Computed values

When the gas-phase abstraction Ru(PhEt)(chd) + F → Ru(cyclo[C(CH2CH2)CHCHCHCHCH])(chd) + HF (PhEt: ethylbenzene, chd: 1,3-cyclohexadiene) is calculated with PBE0-D3(BJ)//ωB97X-D3(BJ) (remark: the same calculation in ωB97M-V missed its lab check on activation energies), the activation enthalpy at 298 K (from separated reactants, doublet path) is -100.8 kJ/mol.
When 1L In2SSe2 (α-In2Se3 prototype, bottom→top S-In-Se-In-Se) (the polar form is the one with its fourfold metal below, in the reversed form with its fourfold metal above, on the polar form's lattice) is calculated with HSE06 on r2SCAN+rVV10 geometries (remark: not checked against measurements; rough at this method's coarser settings), the energy relative to the polar form is 9.10 meV per 5-atom cell.
When an O atom (bonded to 2 Ga and 1 Zn; 3.49 Å from the defect) at interstitial H (charge -1; as H on metal; nearest metals Zn at 1.7 Å, Zn at 1.8 Å, Ga at 3.0 Å, Ga at 3.1 Å and Ga at 3.1 Å) in non-crystalline Ga-Zn oxide of metal composition Ga:Zn = 1:1 is calculated with r2SCAN (remark: not checked against measurements; a learned potential made the glass; usually not the lowest form at this charge; without the cell's charged background, about 0.2 eV higher per unit of positive charge; with the core hole its sign may differ), the initial-state O 1s binding-energy shift (relative to its element's mean in the defect-free film) is -0.56 eV and the initial-state O 1s binding-energy shift (relative to the same atom without the defect) is -0.04 eV.
When interstitial P in the subsurface of Si-terminated Mo3Si(110) (1.5 P atoms/nm², most stable site up to 2.15 Å deep) is calculated with rev-vdW-DF2 (remark: a host atom moved far off its site; metastable, as a structure with a displaced host atom lies lower), the height of P above the clean surface's top atoms is -0.71 Å, the distance from P to the nearest Mo is 2.24 Å, the distance from P to the nearest Si is 2.28 Å and the Bader charge of P is -0.93 e.
We ran LAK on r2SCAN geometries on a Ga atom (bonded to 5 O; to 4 O without the defect; 3.45 Å from the defect) at interstitial H (charge -1; as H on metal; nearest metals Zn at 1.6 Å, Ga at 1.8 Å, Ga at 2.7 Å, Ga at 2.8 Å and Ga at 2.8 Å) in non-crystalline Ga-Zn oxide of metal composition Ga:Zn = 5:1 (remark: such values missed their lab check; a learned potential made the glass; usually not the lowest form at this charge) and found that its quadrupole coupling C_Q of ⁷¹Ga is -7.7 MHz.
We ran RPBE on r2SCAN geometries on Sc diffusion via vacancies in Ta2N (No. 162) (on Ta's site, paired with a vacancy of Ta) (remark: not checked against measurements) and found that its solute-vacancy binding energy (positive if they attract) is -0.01 eV.
When migration of the Mo interstitial in ZrC (No. 225) is calculated with optB86b-vdW on r2SCAN geometries (remark: not checked against measurements), the migration barrier (in all three dimensions) is 0.71 eV and the solution energy at the highest saddle (against bulk Mo) is 9.32 eV.
When 2L WSSe (SWSe–SeWS, AbA BcB stacking) (under a vertical pressure of 2 GPa, sites lettered from the bottom, anions in capitals) is calculated with HSE06-D3(BJ) on r2SCAN+rVV10 geometries (remark: not checked against measurements), the electrostatic potential step (vacuum above minus below) is -55.6 mV.